Computed values

When the ligand transfer Cl* + HCOOH → HCOO* + HCl, which hands HCOO to a top Hf atom (originally bonded to 4 O and 3 Cl) on chlorine-terminated m-HfO₂(1̄11) with a Cl surface density of 9.2 nm⁻² (1.31 nm² supercell) is calculated with r2SCAN+rVV10 (remark: this method missed its lab check on barriers; a lower path may exist; includes the strain of a crowded layer), the activation barrier (from the adsorbed state) is 1.19 eV and the transition-state energy (relative to the separated reactants) is 0.68 eV.
We ran harmonic transition-state theory on rev-vdW-DF2 on Al(CH₃)Cl₂(ads) → Al(CH₃)Cl(ads) + Cl(ads) on Al-terminated Al₃Ta(110) (remark: this method missed its lab check on barriers) and found that its log10 of the forward rate constant in s⁻¹ (200 °C) is 7.6, its log10 of the forward rate constant in s⁻¹ (300 °C) is 8.6, its log10 of the forward rate constant in s⁻¹ (400 °C) is 9.2, its log10 of the backward rate constant in s⁻¹ (300 °C, per site at unit coverages) is 12.1 and its log10 of the reaction probability per collision from the gas (300 °C) is 0.0.
When tetragonal (P42/nmc) Hf0.5Zr0.5O2 with Ga on 6.25% of the cation sites and compensating vacancies on 1.56% of the O sites (stress-free, one quasi-random Hf15Zr15Ga2O63 cell) is calculated with r2SCAN+rVV10 (remark: not checked against measurements), the shortest edge of the pseudocubic cell is 5.054 Å, the middle edge of the pseudocubic cell is 5.055 Å and the longest edge of the pseudocubic cell is 5.179 Å.
When electron-impact cracking of NbO(OH) gas to NbO⁺ + OH + 2e⁻ is calculated with PBE0-D3(BJ)//ωB97X-D3(BJ) (remark: not checked against measurements), the thermochemical threshold energy at 0 K is 11.76 eV.
When an arsenic-on-nitrogen substitution (As_N) in GaAl₇N₈ in Cm (ordered alloy, lattice site 2a, coordination shell Al ×3, Ga ×1 at avg. 1.91 Å) is calculated with HSE06 hybrid DFT (remark: a charge may not be stable; an unsure finite-size correction; the host's gap may be too narrow), the transition level above valence band (+6/+1) is 0.29 eV and the transition level below conduction band (+6/+1) is 4.94 eV.
When AlF adsorbed on Al/Co-terminated CoAl(110) (supercell area of 0.91 nm²) is calculated with rev-vdW-DF2 (remark: not checked against measurements; lies above a mixture of thinner and denser layers in rev-vdW-DF2; the program warned about an electronic state), the mean adsorption energy per adsorbate (negative if bound) (4.4 per nm²) is -2.91 eV.
We ran r2SCAN + T-matrix and Boltzmann transport on a zirconium-on-carbon substitution (Zr_C) in 4H-silicon carbide (4H, C(k) site, q = +2, off-center Zr, no phonon-carrier scattering, n_def = 1×10²⁰ cm⁻³, orientational average) (remark: this method missed its lab check on dopants that give free carriers; the defect's scattering is probably a little low) and found that its lattice thermal conductivity at 300 K (free paths limited by boundaries to 20 nm) is 19.8 W/(m K), its lattice thermal conductivity at 300 K (free paths limited by boundaries to 100 nm) is 35.0 W/(m K) and its lattice thermal conductivity at 300 K (free paths limited by boundaries to 1000 nm) is 52.2 W/(m K).
We ran ωB97M-V//PBE0-D3(BJ) on gaseous TiBr2 and found that its energy of the broken-symmetry singlet relative to the triplet is 34.7 kJ/mol.
When a metal with a share of the trapped electrons at an O vacancy holding one H (charge -1; with two electrons trapped on metals) in amorphous indium zinc oxide with an atomic In:Zn ratio of 1:1 is calculated with LAK ΔSCF on r2SCAN geometries (remark: not checked against measurements; a learned potential made the glass; without the cell's charged background, about 0.2 eV higher per unit of positive charge; most sites may ionize in a larger cell; some sites aren't minima in HSE06; most sites are probably less stable than at charge +1), the core-level In 3d binding-energy shift (relative to its element's mean in the defect-free film, mean over 8 sites where that is In) is -0.33 eV, the core-level In 3d binding-energy shift (relative to its element's mean in the defect-free film, lowest of 8 sites where that is In) is -0.65 eV and the core-level In 3d binding-energy shift (relative to its element's mean in the defect-free film, highest of 8 sites where that is In) is -0.03 eV.
When nitrogen incorporated in place of oxygen in an amorphous In-Zn-O network (In-to-Zn ratio of 1 to 3) (parent site O, CN = 4: Zn 2.02 Å, In 2.11 Å, In 2.11 Å, In 2.45 Å, Fermi level: CBM, references: ½N₂, ½O₂) is calculated with r2SCAN meta-GGA (remark: a learned potential made the glass; not checked against measurements, and a related check on crystals missed; one site in one model), the formation energy (charge +1) is 5.04 eV and the formation energy (charge -1) is 4.40 eV.
When Al-doped wurtzite Ga₀.₇₅Sc₀.₂₅N with Al on 25% of cation sites (fully relaxed, single Ga₂₄Sc₁₂Al₁₂N₄₈ SQS) is calculated with DFT (PBEsol) (remark: not checked against measurements), the longitudinal sound speed along c at open circuit is 7.63 km/s.
When an O atom (bonded to 1 In and 2 Ga; 1.96 Å from the defect) at an O vacancy holding two H (charge +2; as one H on metal and a hydroxyl; the missing O was bonded to 1 In and 2 Ga; nearest metals Ga at 1.9 Å, Ga at 2.1 Å, In at 2.3 Å, Zn at 2.9 Å and Zn at 3.1 Å) in amorphous InGaZnO₄ (a-InGaZnO₄) is calculated with r2SCAN meta-GGA (remark: such values missed their lab check; a learned potential made the glass; includes a lasting rearrangement of the glass), the quadrupole coupling C_Q of ¹⁷O is 5.13 MHz and the field-gradient asymmetry η is 0.28.
We ran one-shot HSE06 on r2SCAN+rVV10 orbitals and geometries on a free-standing (-111) film of 6 cation layers cut from monoclinic (P21/c) Hf0.5Zr0.5O2 (Hf and Zr in alternate planes, bare, doped with 2 Y for Hf and 1 O vacancy per 44 Å² cell, dopants in the middle layers) (remark: not checked against measurements) and found that its solution energy (taking up bixbyite Y2O3 and giving off monoclinic HfO2) is 0.728 eV per Y.
We ran r2SCAN+rVV10 on rock salt AlN with In on 4.17% of the cation sites (stress-free, one quasi-random Al46In2N48 cell) (remark: this method missed its lab check) and found that its energy relative to the wurtzite phase is 356.7 meV per formula unit.
We ran RPBE//rev-vdW-DF2 on AlH₂(CH₃CH(CH₃)O) adsorbate on the Al-terminated (110) surface of Al₃Ti (remark: the same calculation in rev-vdW-DF2 missed its lab check on binding energies) and found that its harmonic free energy of adsorption at 10 Pa (200 °C) is -0.15 eV, its harmonic free energy of adsorption at 10 Pa (300 °C) is 0.14 eV and its harmonic free energy of adsorption at 10 Pa (400 °C) is 0.42 eV.
We ran B3LYP-D4/C-PCM with no outer waters on WF₆(OH)⁻ (aq) (capped octahedral, singlet) and found that its shortest bond length from W to F is 1.914 Å, its longest bond length from W to F is 1.943 Å and its bond length from W to hydroxide is 1.885 Å.
When the gas-phase ion-pair formation e⁻ + Nb(OEt)4 → Nb(OEt)3⁺ + OEt⁻ + e⁻ is calculated with ωB97M-V//ωB97X-D3(BJ) (remark: not checked against measurements), the thermochemical threshold energy at 0 K is 7.83 eV.
We ran r2SCAN meta-GGA on a fluorine–vacancy defect pair (F_O–V_O) in quartz (silica) in P3₂21 (energetically preferred configuration in each charge state) (remark: the supercell may bias an open shell's anisotropy; not checked against measurements) and found that its lowest principal value of the elastic dipole (positive if it expands the crystal) (charge 0) is -6.9 eV, its middle principal value of the elastic dipole (positive if it expands the crystal) (charge 0) is 0.6 eV and its highest principal value of the elastic dipole (positive if it expands the crystal) (charge 0) is 6.9 eV.
When SiCl4 adsorbed on bare Ag(111) (coverage 0.87 per nm², intact) is calculated with rev-vdW-DF2 (remark: the same calculation in r2SCAN+rVV10 missed its lab check; at best metastable, as a reacted form is lower in r2SCAN+rVV10), the adsorption energy (negative if bound) is -0.37 eV.
When the asymmetric 90.0° tilt grain boundary about [110], (-1 1 0)/(0 0 -1) in bcc Mo is calculated with r2SCAN meta-GGA (remark: not checked against measurements), the grain boundary energy is 1.8 J/m².
We ran harmonic transition-state theory on optB88-vdW//rev-vdW-DF2 on *SiI₂N(C(CH₃)(NCH₃))(CH₃) dissociation to *Me-amd + *SiI₂ on the Si termination of IrSi(011) (unit cell with b < a < c) (Me-amd: N,N'-dimethylacetamidinate) (remark: the same calculation in rev-vdW-DF2 missed its lab check on barriers) and found that its log10 of the forward rate constant in s⁻¹ (200 °C) is 5.6, its log10 of the forward rate constant in s⁻¹ (300 °C) is 6.7, its log10 of the forward rate constant in s⁻¹ (400 °C) is 7.5 and its log10 of the backward rate constant in s⁻¹ (300 °C, per site at unit coverages) is 3.9.
We ran LAK on Y₅Al₃C₄ in P4/mbm (structure optimized with r2SCAN) and found that its ballistic conductance per area (across the (001) plane) is 0.254 ×10¹⁵ S/m², its ballistic conductance per area (across the (100) plane) is 0.189 ×10¹⁵ S/m², its ballistic conductance per area (across the (110) plane) is 0.200 ×10¹⁵ S/m², its ballistic conductance per area (across the (101) plane) is 0.252 ×10¹⁵ S/m² and its ballistic conductance per area (across the (111) plane) is 0.250 ×10¹⁵ S/m².
We ran B2GP-PLYP-D3(BJ)//ωB97X-D3(BJ) on the gas-phase dissociation IrCp(PH3) → IrCp + PH3 (remark: not checked against measurements) and found that its bond dissociation energy at 0 K is 2.54 eV.
When the hcp Ru (213̄2) twin boundary is calculated with r2SCAN meta-GGA (remark: this method missed its lab check), the grain boundary energy is 2.05 J/m² and the excess volume per area is 0.29 Å.
When Si/Ti-terminated Ti₅Si₃(0001) with an adlayer of H atoms (supercell area of 1.44 nm²) is calculated with rev-vdW-DF2 (remark: not checked against measurements; lies above a mixture of thinner and denser layers in rev-vdW-DF2; the program warned about an electronic state), the mean formation energy per adsorbate (10.4 per nm², against H2(g)) is -0.50 eV and the mean formation energy per adsorbate (16.7 per nm², against H2(g)) is -0.35 eV.
We ran r2SCAN meta-GGA on an O atom (bonded to 2 Ga and 1 Zn; 3.16 Å from the defect) at interstitial H (charge +1; as a hydroxyl; nearest metals Zn at 2.4 Å, In at 2.5 Å, In at 2.8 Å, Ga at 2.9 Å and Zn at 2.9 Å) in amorphous In-Ga-Zn oxide (In:Ga:Zn = 1:3:2) (remark: such values missed their lab check; a learned potential made the glass) and found that its quadrupole coupling C_Q of ¹⁷O is 4.48 MHz and its field-gradient asymmetry η is 0.80.
We ran ωB97M-V//ωB97X-D3(BJ) on Br⁻ formation from gas-phase BFBr₂⁻ by neutral loss of BFBr (remark: not checked against measurements) and found that its dissociation energy at 0 K is 1.49 eV.
We ran PBE0-D3(BJ)/SMD//B3LYP-D4 with 12 explicit outer waters on the conversion of [Ni(C₂H₈N₂)(H₂O)₄]²⁺ to [Ni(C₂H₈N₂)₂(H₂O)₂]²⁺ in water with uptake of one C₂H₈N₂ and loss of 2 H₂O (ligand, in any protonation state: ethylenediamine) (remark: the same calculation in ωB97M-V/SMD missed its lab check; the method's mean absolute error on like measurements is 2.2 log units; a structure keeps a stray imaginary mode) and found that its log10 of the binding constant at 25 °C is 10.3.
We ran B2GP-PLYP-D3(BJ)//ωB97X-D3(BJ) on the dissociative attachment process e + RhCl(PF₃)₂ → Cl + Rh(PF₃)₂⁻ in the gas phase (remark: not checked against measurements) and found that its thermochemical threshold energy at 0 K is 0.85 eV.
We ran ωB97X-D3(BJ) on gaseous SF4Cl (name: chlorotetrafluorosulfur) and found that its highest Hirshfeld spin population on one F atom is 0.10 and its Hirshfeld spin population on the Cl atom is 0.34.
We ran PBEsol on r2SCAN+rVV10 geometries on a polar Pca2_1 Hf₀.₅Zr₀.₅O₂(001) slab between the Ti faces of two TiN(111) electrodes shorted together (8 cation planes thick, ordered alloy, rock-salt TiN strained to fit the film, abrupt single-domain model, polarization counted from cubic fluorite, with 1/6 O removed for each outermost cation at its top interface, at the bottom electrode) (remark: the same calculation in r2SCAN+rVV10 missed its lab check; a band edge is near the Fermi level in r2SCAN+rVV10, so carriers may spill into the film; includes any change in the interface's bonding) and found that its change in the electron barrier on polarization switching (pointing away from the electrode minus toward it) is 0.26 eV.
We ran optB88-vdW//r2SCAN+rVV10 on HfCl4 adsorbed on a full inhibitor layer of benzotriazole (bound by benzotriazole → C6H5N3*; 2.0 per nm²), less one molecule per cell, on clean W(110) (surface cell area 1.48 nm²) (remark: not checked against measurements) and found that its molecular adsorption energy (negative if bound) is -2.90 eV.